We ran MACE-MPA-0 (machine-learned potential) on Ni3Co4Ir (P3m1) (remark: without LO-TO splitting) and found that its highest phonon wavenumber at q = 0 (without LO–TO splitting) is 251 1/cm.
We ran MACE-MPA-0 (machine-learned potential) on Sn3Mn2O8 (C2/m) (remark: without LO-TO splitting) and found that its highest phonon wavenumber at q = 0 (without LO–TO splitting) is 592 1/cm.
We ran DFT-PBEsol on Nb2TaHf3C6 (C2/m) (remark: without LO-TO splitting) and found that its highest phonon wavenumber at q = 0 (without LO–TO splitting) is 704 1/cm.
We ran DFT-PBEsol on Pt4Fe (I4/m) (remark: without LO-TO splitting) and found that its highest phonon wavenumber at q = 0 (without LO–TO splitting) is 187 1/cm.
We ran PET-OMat-S (machine-learned potential) on CaSr2BN3 (P4/mmm) (remark: without LO-TO splitting) and found that its highest phonon wavenumber at q = 0 (without LO–TO splitting) is 1665 1/cm.
We ran SevenNet-0 (machine-learned potential) on GaCo2Ge (Fm-3m) (remark: without LO-TO splitting) and found that its highest phonon wavenumber at q = 0 (without LO–TO splitting) is 200 1/cm.
We ran PET-OMat-S (machine-learned potential) on CoAuS2 (R-3m) (remark: without LO-TO splitting) and found that its highest phonon wavenumber at q = 0 (without LO–TO splitting) is 411 1/cm.
We ran SevenNet-0 (machine-learned potential) on MoTaB (Cmcm) (remark: without LO-TO splitting) and found that its highest phonon wavenumber at q = 0 (without LO–TO splitting) is 565 1/cm.
When GaPd2Sr2 (C2/c) is calculated with MACE-MPA-0 (machine-learned potential) (remark: without LO-TO splitting), the highest phonon wavenumber at q = 0 (without LO–TO splitting) is 178 1/cm.
We ran DFT-PBEsol on Mo3ZrC2N2 (C2/m) (remark: without LO-TO splitting) and found that its highest phonon wavenumber at q = 0 (without LO–TO splitting) is 683 1/cm.
When Rh6Ca2B (Fm-3m) is calculated with DFT-PBEsol (remark: without LO-TO splitting), the highest phonon wavenumber at q = 0 (without LO–TO splitting) is 539 1/cm.
When In2Pt2Sr (C2/m) is calculated with MACE-MPA-0 (machine-learned potential) (remark: without LO-TO splitting), the highest phonon wavenumber at q = 0 (without LO–TO splitting) is 142 1/cm.
When BiSn3Au6 (Cmc21) is calculated with DFT-r2SCAN (remark: without LO-TO splitting), the highest phonon wavenumber at q = 0 (without LO–TO splitting) is 153 1/cm.
We ran DFT-PBEsol on Ni5Co6Fe (Immm) (remark: without LO-TO splitting) and found that its highest phonon wavenumber at q = 0 (without LO–TO splitting) is 278 1/cm.
When InSbTe2 (R3m) is calculated with DFT-PBEsol (remark: without LO-TO splitting), the highest phonon wavenumber at q = 0 (without LO–TO splitting) is 144 1/cm.
When Ni2Fe2Mn (P4/mmm) is calculated with DFT-PBEsol (remark: doubtful: it relaxed to a cell whose proportions differ from the given one's by over 8%; without LO-TO splitting), the highest phonon wavenumber at q = 0 (without LO–TO splitting) is 292 1/cm.